Calculated properties

Task: estimate the r2SCAN+U result for Ag2NiInF8 (P2/m).
Answer: magnetization M 0.08 μB/atom

Q: What does r2SCAN+rVV10 give for Cl4 F2 Rb2 Rh1 (C2/m)?
A: The magnetization M is 0.11 μB/atom.

Q: What does r2SCAN+rVV10 give for I6 Pu1 Sn2 (C2/m)?
A: The magnetization M is 0.67 μB/atom.

Q: What does r2SCAN+U+rVV10 give for FeSO4·4H2O (P21/c)?
A: The magnetization M is 0.00 μB/atom.

Q: What does DFT-r2SCAN give for Rh2FeAl (P4/mmm)?
A: The magnetization M is 1.12 μB/atom.

Task: estimate the r2SCAN+U result for RbK2CrF6 (P21/c).
Answer: magnetization M 0.30 μB/atom

Task: estimate the DFT-r2SCAN result for Co2 In1 La2 (Cmmm).
Answer: magnetization M 0.00 μB/atom

Task: estimate the DFT-r2SCAN result for Eu1 Os1 P2 Ru1 (I$\bar{4}$m2).
Answer: magnetization M 1.37 μB/atom

Task: estimate the DFT-r2SCAN result for V3Cr3Mn2 (Pmmm).
Answer: magnetization M 0.10 μB/atom

Task: estimate the r2SCAN+rVV10 result for Fe1 La6 Te2 (P$\bar{6}$2m).
Answer: magnetization M 0.00 μB/atom

Task: estimate the r2SCAN+rVV10 result for As1 Ba6 S1 Sb2 (P2$_{1}$/c).
Answer: magnetization M 0.10 μB/atom

Q: What does DFT-r2SCAN give for Ca2 Fe2 Y5 (Cmce)?
A: The magnetization M is 0.00 μB/atom.